First-principles data

Within PBEsol, Mo replacing Ti in TiRu₃RhAl₃ [P4mm, tetragonal] (1 of 4 replaced) (remark: doubtful) is found to have a substitution energy E_sub of 1.95 eV.
Zn replacing Cu (6-fold site) in LaCu₇O₁₂ [Im-3, cubic] (1 of 14 replaced) was studied in r2SCAN, where its substitution energy E_sub equals -1.29 eV.
Within AM05, I replacing Cl in RbBr₂Cl [P-1, triclinic] (1 of 6 replaced) (remark: doubtful: it includes the strain energy of another functional's geometry) is found to have a substitution energy E_sub of 0.49 eV.
Sn substituting for Sb (site 4 of 4) in In5GaAs2Sb4 [Pm] (1 in 8) was studied in PET-OMAD-S (machine-learned potential), where its substitution energy E_sub equals 0.08 eV.
Al replacing Si (site 2 of 5) in Ge₆Si₅C [Pmm2, orthorhombic] (1 of 20 replaced) was studied in SevenNet-l3i5 (machine-learned potential), where its substitution energy E_sub equals -0.44 eV.
As replacing Si (site 5 of 8) in GeSi₈C [Imm2, orthorhombic] (1 of 40 replaced) was studied in r2SCAN+SOC (remark: doubtful: it includes the strain energy of another functional's geometry), where its substitution energy E_sub equals 0.32 eV.
In replacing Ge (site 3 of 7) in Sn₇Ge₇Si₂ [P3m1, trigonal] (1 of 21 replaced) was studied in r2SCAN, where its substitution energy E_sub equals 0.46 eV.
Sb replacing Pb (site 2 of 3) in Pb₃SnS₄ [P2₁/m, monoclinic] (1 of 12 replaced) was studied in rev-vdW-DF2, where its substitution energy E_sub equals 1.39 eV.
Within vdW-DF3-opt1, Mo replacing Ti in TiS₂ [I4₁/amd, tetragonal] (1 of 8 replaced) (remark: doubtful: it includes the strain energy of another functional's geometry) is found to have a substitution energy E_sub of 2.42 eV.
Within r2SCAN, C replacing As in Sr₂CaNAs [Imma, orthorhombic] (1 of 6 replaced) is found to have a substitution energy E_sub of 5.94 eV.
Within PBEsol, Mn replacing Ti (site 1 of 3) in Ti₅Si [Cmmm, orthorhombic] (1 of 30 replaced) is found to have a substitution energy E_sub of 0.40 eV.
Within PBEsol, Mg replacing Ca in CaPtF₆ [R-3, rhombohedral] (1 of 4 replaced) is found to have a substitution energy E_sub of 1.76 eV.